DFT results

reaction Al(C2H5)2(Cp)* → Al(C2H5)2* + (Cp)* on Al-terminated Al3Ti(110)
functional: RPBE//rev-vdW-DF2
remark: the barrier may be far too high, as the path may not begin at the reactant's lowest pose; DFT didn't follow the whole path
saddle-point energy with respect to the gaseous reactant: 0.63 eV

reaction Ru(C6H6)(chd)* → Ru(cyclo[CCHCHCHCHCH])(chd)* + H* on Ru(0001) precovered with 3.8 CO per nm², 1.59 nm² cell, chd: 1,3-cyclohexadiene
functional: optB88-vdW//rev-vdW-DF2
remark: the same calculation in rev-vdW-DF2 missed its lab check on clean surfaces' barriers; any barrier to entering the layer is left out
saddle-point energy with respect to the gaseous reactant: -1.08 eV

I-elimination step SiI3N(C(CH3)(NCH3))(CH3)(ad) → SiI2N(C(CH3)(NCH3))(CH3)(ad) + I(ad) on the Co/Si termination of CoSi(100)
functional: rev-vdW-DF2
remark: this method missed its lab check; the saddle is mainly another motion than the bond's breaking
saddle-point energy with respect to the gaseous reactant: -1.95 eV

elementary step cyclo[CH2CH2CH2CH2CH2CH2]* → cyclo[CH2CH2CH2CH2CH2CH]* + H* on the N/Ti-terminated TiN(100) surface
functional: RPBE//rev-vdW-DF2
saddle-point energy with respect to the gaseous reactant: 2.21 eV